Formula; Space group; System; Method; Remark; ⁶⁹Ga isotropic hyperfine coupling [MHz]; Dipolar hyperfine coupling T(⁶⁹Ga) (A∥ = A_iso + 2T) [MHz]
GaAs; -; Ga-on-As antisite defect (Ga_{As}), charge +1, spin 3/2, about Td symmetry, nucleus: Ga with 4 As at 2.45 to 2.46 Å, 4.72 Å from the atom with the most spin, mean of 12 alike; DD-PBE0 on HSE06 geometries; "the ground state is unsure; the isotropic part lacks core polarization"; -3.64; -0.14
GaN; -; complex formed by a Ga vacancy and O incorporated on the N sublattice (V_{Ga}–O_{N}), charge 0, spin 1, about Cs symmetry, nucleus: Ga with 4 N at 1.92 to 1.95 Å, 1.92 Å from the atom with the most spin, mean of 2 alike, the lower in isotropic coupling's size of 2 such; DD-PBE0 on HSE06 geometries; "the ground state is unsure; the isotropic part lacks core polarization"; -47.9; 0.34
beta-Ga2O3; C2/m; vacancy of Ga, charge -2, spin 1/2, on the Ga site with 4 O at a mean 1.84 Å, about Cs symmetry, nucleus: Ga with 6 O at 1.92 to 2.05 Å, part of the defect, 3.64 Å from the atom with the most spin; PBEsol on HSE06 geometries; "the state is in doubt; the isotropic part lacks core polarization"; -7.96; 0.42
monoclinic InGaZnO₄; P2/m, no. 10; complex formed by N incorporated on the O sublattice and Li incorporated on the Zn sublattice (N_{O}–Li_{Zn}), Ga and Zn ordered in rows, charge +3, spin 1/2, on the O site with 2 Ga and 2 Zn at a mean 1.99 Å, about C1 symmetry, nucleus: Ga with 5 O at 1.84 to 2.11 Å, 2.67 Å from the atom with the most spin; DFT-HSE06; the isotropic part lacks core polarization; 54.1; 3.59